{"compound": "vacant O site in amorphous In–Zn oxide (In:Zn = 1:2)", "system": "averaged over O sites with O–Zn coordination number 4", "method": "r2SCAN", "remark": "a learned potential made the glass; not checked against measurements", "ΔE_site relative to the average oxygen site (charge +2) [eV]": 0.20}
{"compound": "oxygen vacancy (V_O) in low-density amorphous InGaZnO4 (ρ = 5.53 g/cm³)", "system": "averaged over all O with 2 Ga and 1 Zn nearest neighbours", "method": "r2SCAN", "remark": "a learned potential made the glass; not checked against measurements", "ΔE_site relative to the average oxygen site (charge +2) [eV]": 0.17}
{"compound": "O-vacancy defect in a-In-Ga-Zn-O of metal composition In:Ga:Zn = 5:1:6 (atomic)", "system": "averaged over all O with 1 Ga and 2 Zn nearest neighbours", "method": "r2SCAN", "remark": "a learned potential made the glass; not checked against measurements", "ΔE_site relative to the average oxygen site (charge +2) [eV]": 0.31}
{"compound": "H_i defect in amorphous In-Ga-Zn oxide, cation ratio In:Ga:Zn = 1:3:2", "system": "mean value for oxygen positions surrounded by 1 In, 1 Ga and 1 Zn", "method": "r2SCAN", "remark": "a learned potential made the glass; not checked against measurements", "ΔE_site relative to the average oxygen site (charge +1) [eV]": -0.23}
{"compound": "interstitial hydrogen in amorphous gallium zinc oxide (Ga:Zn = 1:1)", "system": "averaged over all O with 2 Ga and 1 Zn nearest neighbours", "method": "r2SCAN", "remark": "a learned potential made the glass; not checked against measurements", "ΔE_site relative to the average oxygen site (charge +1) [eV]": 0.01}
{"compound": "vacant O site in amorphous Ga–Zn oxide (Ga:Zn = 2:1)", "system": "averaged over O sites with O–Ga coordination number 2", "method": "r2SCAN", "remark": "a learned potential made the glass; not checked against measurements", "ΔE_site relative to the average oxygen site (charge +2) [eV]": 0.20}
{"compound": "O-vacancy defect in a-In-Ga-Zn-O of metal composition In:Ga:Zn = 3:1:1 (atomic)", "system": "averaged over all O with 1 In and 3 Zn nearest neighbours", "method": "r2SCAN", "remark": "a learned potential made the glass; not checked against measurements", "ΔE_site relative to the average oxygen site (charge +2) [eV]": -0.08}
{"compound": "O-vacancy defect in a-In-Ga-Zn-O of metal composition In:Ga:Zn = 3:2:1 (atomic)", "system": "mean value for oxygen positions surrounded by 1 In, 1 Ga and 2 Zn", "method": "r2SCAN", "remark": "a learned potential made the glass; not checked against measurements", "ΔE_site relative to the average oxygen site (charge +2) [eV]": 0.08}
{"compound": "an O vacancy in amorphous In-Ga-Zn oxide (In:Ga:Zn = 2:1:2)", "system": "mean over O sites bonded to 2 In + 1 Ga + 1 Zn", "method": "r2SCAN", "remark": "a learned potential made the glass; not checked against measurements", "ΔE_site relative to the average oxygen site (charge +2) [eV]": -0.10}
{"compound": "interstitial H in amorphous In-Ga-Zn oxide (In:Ga:Zn = 4:2:3)", "system": "mean over O sites bonded to 1 In + 1 Ga + 1 Zn", "method": "r2SCAN", "remark": "a learned potential made the glass; not checked against measurements", "ΔE_site relative to the average oxygen site (charge +1) [eV]": -0.10}
{"compound": "H_i defect in amorphous In-Ga-Zn oxide, cation ratio In:Ga:Zn = 2:2:1", "system": "averaged over O sites with O–Ga coordination number 3", "method": "r2SCAN", "remark": "a learned potential made the glass; not checked against measurements", "ΔE_site relative to the average oxygen site (charge +1) [eV]": 0.15}
{"compound": "interstitial H in amorphous In-Ga-Zn oxide (In:Ga:Zn = 1:3:6)", "system": "mean over O sites bonded to 2 Ga + 1 Zn", "method": "r2SCAN", "remark": "a learned potential made the glass; not checked against measurements", "ΔE_site relative to the average oxygen site (charge +1) [eV]": 0.11}
{"compound": "H_i defect in amorphous In-Ga-Zn oxide, cation ratio In:Ga:Zn = 1:1:4", "system": "averaged over all O with 1 In and 3 Zn nearest neighbours", "method": "r2SCAN", "remark": "a learned potential made the glass; not checked against measurements", "ΔE_site relative to the average oxygen site (charge +1) [eV]": -0.08}
{"compound": "O-vacancy defect in a-In-Ga-Zn-O of metal composition In:Ga:Zn = 4:1:1 (atomic)", "system": "mean value for oxygen positions surrounded by 1 In, 1 Ga and 1 Zn", "method": "r2SCAN", "remark": "a learned potential made the glass; not checked against measurements", "ΔE_site relative to the average oxygen site (charge +2) [eV]": 0.30}
{"compound": "O-vacancy defect in a-In-Ga-Zn-O of metal composition In:Ga:Zn = 2:1:1 (atomic)", "system": "averaged over O sites with O–In coordination number 3", "method": "r2SCAN", "remark": "a learned potential made the glass; not checked against measurements", "ΔE_site relative to the average oxygen site (charge +2) [eV]": -0.14}
{"compound": "vacant O site in amorphous In–Zn oxide (In:Zn = 1:3)", "system": "averaged over all O with 3 In and 1 Zn nearest neighbours", "method": "r2SCAN", "remark": "a learned potential made the glass; not checked against measurements", "ΔE_site relative to the average oxygen site (charge +2) [eV]": -0.04}
{"compound": "vacant O site in amorphous Ga–Zn oxide (Ga:Zn = 1:2)", "system": "averaged over all O with 2 Ga and 1 Zn nearest neighbours", "method": "r2SCAN", "remark": "a learned potential made the glass; not checked against measurements", "ΔE_site relative to the average oxygen site (charge +2) [eV]": 0.42}
{"compound": "vacant O site in amorphous In–Zn oxide (In:Zn = 1:1)", "system": "averaged over all O with 1 In and 2 Zn nearest neighbours", "method": "r2SCAN", "remark": "a learned potential made the glass; not checked against measurements", "ΔE_site relative to the average oxygen site (charge +2) [eV]": -0.05}
{"compound": "vacant O site in amorphous In–Ga oxide (In:Ga = 1:5)", "system": "averaged over O sites with O–Ga coordination number 4", "method": "r2SCAN", "remark": "a learned potential made the glass; not checked against measurements", "ΔE_site relative to the average oxygen site (charge +2) [eV]": -0.26}
{"compound": "O-vacancy defect in a-In-Ga-Zn-O of metal composition In:Ga:Zn = 1:1:2 (atomic)", "system": "averaged over all O with 1 In and 2 Zn nearest neighbours", "method": "r2SCAN", "remark": "a learned potential made the glass; not checked against measurements", "ΔE_site relative to the average oxygen site (charge +2) [eV]": -0.33}
{"compound": "interstitial H in amorphous In-Ga-Zn oxide (In:Ga:Zn = 3:1:2)", "system": "mean over O sites bonded to 1 Ga + 3 Zn", "method": "r2SCAN", "remark": "a learned potential made the glass; not checked against measurements", "ΔE_site relative to the average oxygen site (charge +1) [eV]": 0.10}
{"compound": "vacant O site in amorphous In–Zn oxide (In:Zn = 1:5)", "system": "averaged over all O with 2 In and 2 Zn nearest neighbours", "method": "r2SCAN", "remark": "a learned potential made the glass; not checked against measurements", "ΔE_site relative to the average oxygen site (charge +2) [eV]": 0.06}
{"compound": "vacant O site in amorphous In–Ga oxide (In:Ga = 1:2)", "system": "averaged over O sites with O–Ga coordination number 3", "method": "r2SCAN", "remark": "a learned potential made the glass; not checked against measurements", "ΔE_site relative to the average oxygen site (charge +2) [eV]": 0.07}
{"compound": "interstitial H in amorphous In-Ga-Zn oxide (In:Ga:Zn = 2:3:1)", "system": "mean over O sites bonded to 1 In + 1 Ga + 1 Zn", "method": "r2SCAN", "remark": "a learned potential made the glass; not checked against measurements", "ΔE_site relative to the average oxygen site (charge +1) [eV]": -0.25}
{"compound": "vacant O site in amorphous In–Ga oxide (In:Ga = 2:1)", "system": "averaged over all O with 2 In and 2 Ga nearest neighbours", "method": "r2SCAN", "remark": "a learned potential made the glass; not checked against measurements", "ΔE_site relative to the average oxygen site (charge +2) [eV]": -0.10}
{"compound": "O-vacancy defect in a-In-Ga-Zn-O of metal composition In:Ga:Zn = 2:1:3 (atomic)", "system": "mean value for oxygen positions surrounded by 1 In, 1 Ga and 2 Zn", "method": "r2SCAN", "remark": "a learned potential made the glass; not checked against measurements", "ΔE_site relative to the average oxygen site (charge +2) [eV]": -0.02}
{"compound": "H_i defect in amorphous In-Ga-Zn oxide, cation ratio In:Ga:Zn = 1:4:1", "system": "averaged over all O with 2 In and 1 Ga nearest neighbours", "method": "r2SCAN", "remark": "a learned potential made the glass; not checked against measurements", "ΔE_site relative to the average oxygen site (charge +1) [eV]": -0.16}
{"compound": "interstitial hydrogen in amorphous indium zinc oxide (In:Zn = 2:1)", "system": "averaged over O sites with O–In coordination number 3", "method": "r2SCAN", "remark": "a learned potential made the glass; not checked against measurements", "ΔE_site relative to the average oxygen site (charge +1) [eV]": -0.20}
{"compound": "O-vacancy defect in amorphous In2O3", "system": "averaged over O sites with O–In coordination number 4", "method": "r2SCAN", "remark": "a learned potential made the glass; not checked against measurements", "ΔE_site relative to the average oxygen site (charge +2) [eV]": 0.06}
{"compound": "O-vacancy defect in a-In-Ga-Zn-O of metal composition In:Ga:Zn = 1:2:1 (atomic)", "system": "averaged over all O with 2 In and 1 Ga nearest neighbours", "method": "r2SCAN", "remark": "a learned potential made the glass; not checked against measurements", "ΔE_site relative to the average oxygen site (charge +2) [eV]": -0.02}